SevenNet-l3i5+D3(BJ) (machine-learned potential) predicts that InGa6As3Sb4 (R3m, no. 160) ((0001) plane strained biaxially by -3%) has an energy difference ΔE with respect to the unstrained lattice of 14.60 meV per atom and a mean in-plane normal stress in the tension-positive convention of -3.046 GPa.

r2SCAN gives Pb7S3Se3Te (R3m, no. 160) (under biaxial strain of +2% in the (0001) plane, other dimensions fixed) an energy difference ΔE with respect to the unstrained lattice of 7.931 meV per atom and a mean in-plane normal stress in the tension-positive convention of 2.164 GPa.

PET-OMat-S (machine-learned potential) gives In3Al2P5 (R3m) (-2% biaxial strain in the (11-20) plane) an energy difference ΔE with respect to the unstrained lattice of 8.125 meV per atom and a mean in-plane normal stress in the tension-positive convention of -2.756 GPa.

PET-OMat-S (machine-learned potential) predicts that Fe7InN2 (Fm-3m, no. 225) (under biaxial strain of +1.5% in the (001) plane, other dimensions fixed) has an energy difference ΔE with respect to the unstrained lattice of 6.042 meV per atom and a mean in-plane normal stress in the tension-positive convention of 5.334 GPa.

r2SCAN gives Ag (Im-3m, no. 229) (uniaxial strain ε = +2.4% along [001]) (remark: doubtful) an energy difference ΔE with respect to the unstrained lattice of -2.860 meV per atom.

PET-OMat-S (machine-learned potential) predicts that SrLaPt2P2 (P-3m1, no. 164) ((0001) plane strained biaxially by -1%) has an energy difference ΔE with respect to the unstrained lattice of 3.215 meV per atom and a mean in-plane normal stress in the tension-positive convention of -2.451 GPa.

MACE-MPA-0 (machine-learned potential) predicts that beta-SnS (under biaxial strain of +2% in the (010) plane, other dimensions fixed) has an energy difference ΔE with respect to the unstrained lattice of 6.060 meV per atom and a mean in-plane normal stress in the tension-positive convention of 1.803 GPa.

rigid-ion Morse (force field) gives BaSrTi2O6 (P4mm, no. 99) ((001) plane strained biaxially by +1.6%) (remark: doubtful) an energy difference ΔE with respect to the unstrained lattice of 4.405 meV per atom and a mean in-plane normal stress in the tension-positive convention of 3.446 GPa.

r2SCAN predicts that Cu3Ag3In2 (R-3m, no. 166) ((10-10) plane strained biaxially by +1.5%) (remark: doubtful) has an energy difference ΔE with respect to the unstrained lattice of 1.605 meV per atom.

PET-OMat-S (machine-learned potential) gives CsBiSSe (R3m, no. 160) ((0001) plane strained biaxially by -1.6%) an energy difference ΔE with respect to the unstrained lattice of 3.088 meV per atom and a mean in-plane normal stress in the tension-positive convention of -0.965 GPa.

r2SCAN gives Sr4ZnCdSi4O2S12 (P-4, no. 81) (uniaxial strain ε = +2% along [100]) an energy difference ΔE with respect to the unstrained lattice of 1.865 meV per atom and a longitudinal stress in uniaxial tension (+) or compression (−) of 1.303 GPa.

SevenNet-0 (machine-learned potential) predicts that Na2AlH5 (P4/mmm, no. 123) ((110) plane strained biaxially by +1.2%) has an energy difference ΔE with respect to the unstrained lattice of 0.465 meV per atom and a mean in-plane normal stress in the tension-positive convention of 0.519 GPa.

SevenNet-l3i5 (machine-learned potential) predicts that Sb2Te3 (R-3c) (-2% uniaxial strain along [1-100]) has an energy difference ΔE with respect to the unstrained lattice of -1.744 meV per atom and a longitudinal stress in uniaxial tension (+) or compression (−) of 0.070 GPa.

SevenNet-l3i5 (machine-learned potential) gives Ta2O5 (C2/m, no. 12) (under biaxial strain of -2.25% in the (010) plane, other dimensions fixed) an energy difference ΔE with respect to the unstrained lattice of 11.90 meV per atom and a mean in-plane normal stress in the tension-positive convention of -4.737 GPa.

MACE-MPA-0 (machine-learned potential) gives CrPt4 (P-1, no. 2) (under biaxial strain of -3.6% in the (100) plane, other dimensions fixed) an energy difference ΔE with respect to the unstrained lattice of 71.67 meV per atom and a mean in-plane normal stress in the tension-positive convention of -23.48 GPa.

rev-vdW-DF2 predicts that MoS2 (P-6m2, no. 187) ((0001) plane strained biaxially by +3%) has an energy difference ΔE with respect to the unstrained lattice of 25.82 meV per atom and a mean in-plane normal stress in the tension-positive convention of 7.137 GPa.

r2SCAN gives NaBeAs (P63/mmc) (+1% biaxial strain in the (10-10) plane) an energy difference ΔE with respect to the unstrained lattice of 1.315 meV per atom and a mean in-plane normal stress in the tension-positive convention of 1.107 GPa.

MS0 predicts that zinc-blende HgSe (F-43m) (+2.4% shear strain between [110] and [001]) has an energy difference ΔE with respect to the unstrained lattice of 1.211 meV per atom and a τ of 0.560 GPa.

PBEsol predicts that Cs3RhF6 (C2/m, no. 12) (uniaxial strain ε = +1% along [010]) has an energy difference ΔE with respect to the unstrained lattice of 0.028 meV per atom and a longitudinal stress in uniaxial tension (+) or compression (−) of 0.207 GPa.

PET-OMat-S (machine-learned potential) predicts that ZnY2Pd3 (P4/mmm) (-2% biaxial strain in the (001) plane) has an energy difference ΔE with respect to the unstrained lattice of 5.043 meV per atom and a mean in-plane normal stress in the tension-positive convention of -2.153 GPa.

r2SCAN+D3(BJ) predicts that AuCl3 (P21/c, no. 14) ((001) plane strained biaxially by +1%) has an energy difference ΔE with respect to the unstrained lattice of 0.093 meV per atom and a mean in-plane normal stress in the tension-positive convention of 0.163 GPa.

MACE-MPA-0 (machine-learned potential) gives Ta3WTi2C6 (P-3m1, no. 164) (uniaxial strain ε = +1% along [11-20]) an energy difference ΔE with respect to the unstrained lattice of 1.457 meV per atom and a longitudinal stress in uniaxial tension (+) or compression (−) of 4.341 GPa.

PBEsol predicts that MgSn2As2 (Cmc21) (+1% uniaxial strain along [100]) (remark: doubtful) has an energy difference ΔE with respect to the unstrained lattice of 0.484 meV per atom.

WC gives CdAs2 (I4122, no. 98) (under biaxial strain of +2% in the (110) plane, other dimensions fixed) an energy difference ΔE with respect to the unstrained lattice of 7.325 meV per atom and a mean in-plane normal stress in the tension-positive convention of 2.186 GPa.

LDA gives CaCd2P2 (P-3m1, no. 164) (under biaxial strain of +2% in the (0001) plane, other dimensions fixed) an energy difference ΔE with respect to the unstrained lattice of 9.030 meV per atom and a mean in-plane normal stress in the tension-positive convention of 3.378 GPa.

EAM (force field) predicts that MoNi7 (P-6m2) (+0.5% biaxial strain in the (0001) plane) has an energy difference ΔE with respect to the unstrained lattice of 0.655 meV per atom and a mean in-plane normal stress in the tension-positive convention of 1.794 GPa.

rev-vdW-DF2 gives alpha-N (Pa-3) (+0.75% shear strain between [001] and [110]) an energy difference ΔE with respect to the unstrained lattice of 0.022 meV per atom and a τ of 0.017 GPa.

r2SCAN predicts that Zr8Co2N (C2/m, no. 12) (ε = +2.4% along [010], all other strain components zero) has an energy difference ΔE with respect to the unstrained lattice of 6.952 meV per atom and a longitudinal stress in uniaxial tension (+) or compression (−) of 4.913 GPa.

PET-OMAD-S (machine-learned potential) predicts that In6AlSb7 (R3m, no. 160) (uniaxial strain ε = +1% along [0001]) has an energy difference ΔE with respect to the unstrained lattice of 0.722 meV per atom and a longitudinal stress in uniaxial tension (+) or compression (−) of 0.693 GPa.

CHGNet 0.3.0 (machine-learned potential) predicts that CuMoFe2Pt4 (P4/mmm, no. 123) ((001) plane strained biaxially by +1.5%) has an energy difference ΔE with respect to the unstrained lattice of 1.384 meV per atom and a mean in-plane normal stress in the tension-positive convention of 0.907 GPa.

PET-OMat-S (machine-learned potential) gives Hf3TiTa4Si4 (Amm2) (-3% uniaxial strain along [010]) an energy difference ΔE with respect to the unstrained lattice of 17.15 meV per atom and a longitudinal stress in uniaxial tension (+) or compression (−) of -10.79 GPa.

optB86b-vdW predicts that LiNbFeSn (F-43m, no. 216) (under biaxial strain of +1% in the (001) plane, other dimensions fixed) has an energy difference ΔE with respect to the unstrained lattice of 3.023 meV per atom and a mean in-plane normal stress in the tension-positive convention of 3.293 GPa.